According to r2SCAN meta-GGA, a neutral missing nitrogen atom (v_N) in monoclinic LaSrN₂ (C2/m) (N-rich) has a formation energy E_f of 1.10 eV. At the HSE06 hybrid DFT level, monoclinic Li₃ScBr₆ (lithium scandium bromide) (C2) shows a calculated electronic band gap of 4.53 eV. According to r²SCAN+rVV10, Sr3In3Al (Imm2) has a volume of 32.2 Å³ per atom. At the HSE06 with spin-orbit coupling where it matters, over all directions level, orthorhombic Be₂PN₃ (Cmc2₁) shows an electron effective mass m* of 0.54 m₀.